* C$_{10}$H$_2$F$_2$O$_2$S$_2$ (space group C2/c, No. 15): r2SCAN+D3(BJ) density ρ 1.832 g/cm3, avg. NN distance r$_{NN}$ 1.304 Å, a 22.16 Å, unit-cell edge length b 4.999 Å, c 17.29 Å, conventional unit cell angle β 104.1 degrees
* SiC (space group P3m1), +1% uniaxial strain along [1-100]: DFT-HSE06 a 3.093 Å, c 12.55 Å, density ρ 3.221 g/cm3, avg. NN distance r$_{NN}$ 1.884 Å, shortest center-to-vertex distance in the C coordination polyhedron 1.883 Å, longest C–neighbour distance in the first coordination sphere 1.892 Å [experimental value: unstrained SiC (α (6H), P63mc): density = 3.2 g/cm³]
* C15 Zn$_2$Zr: BLYP density of states within about 0.2 eV of the Fermi energy 1.255 states/eV per atom
* Ni$_2$Pt$_2$CoFe$_3$ (space group Pmmm, No. 47), +0.75% [100] uniaxial strain: DFT-PBEsol average volume per atom 12.0 Å^3/atom
* CdRbCl$_2$Br (space group P4/mmm, No. 123), -1% [001] uniaxial strain: r2SCAN+D3(BJ) average electron effective mass 0.25 m0
* GaAgMgBa (space group R3m, No. 160), ε = +3.6% along [0001], all other strain components zero: DFT-HSE06 calculated bandgap 0.00 eV
* Ba4CuAgAu2O8 (space group I4/mmm), at 7.5 GPa: DFT-PBEsol (remark: doubtful: the average over energy may be far from the value at the Fermi level itself, and can even change the other way) density of states within about 0.4 eV of the Fermi energy 0.576 states/eV per atom
* Ca2I3Br (space group P-3m1): r2SCAN-L calculated bandgap 3.02 eV